r2SCAN on r2SCAN+rVV10 geometries run on Pca2_1 HfO2 (111) slab in vacuum (6 cation layers), polar axis c, with 1 × (OH⁻ added on the positive face and H⁺ added on the negative face), doped with 1 Al for Hf and 1 interstitial H per 45 Å² cell, dopants in the outermost cation layer at the polarization's positive face (remark: not checked against measurements; sensitive to the arrangement of H) finished: Δ[E_vac(+P face) − E_vac(−P face)] on doping = 0.15 eV
LDA on r2SCAN+rVV10 geometries run on Pca2_1 Hf0.5Zr0.5O2 (111) slab in vacuum (6 cation layers), polar axis c, Hf and Zr in alternate planes, with 1 × (OH⁻ added on the positive face and H⁺ added on the negative face), doped with 1 Ti for Hf per 45 Å² cell, dopants in the outermost cation layer at the polarization's positive face (remark: not checked against measurements; sensitive to the arrangement of H) finished: Δ[E_vac(+P face) − E_vac(−P face)] on doping = 0.09 eV